Calculated properties

According to HSE06-D3(BJ)//r2SCAN+rVV10, the reaction SiHCl3(g) → SiHCl2* + Cl* (dissociative adsorption; the two halves go to the two atoms of one dimer) at whichever two nearby dimer atoms give the lowest path (bare Si and bare Si) on clean Si(001)-2×1, calculated in a cell of four dimers (periodic surface cell, 1.18 nm²) (remark: not checked against measurements) has an adsorption energy before reaction, E(adsorbed) − E(separated) of -0.54 eV and an E(product) − E(separated reactants) of -2.66 eV.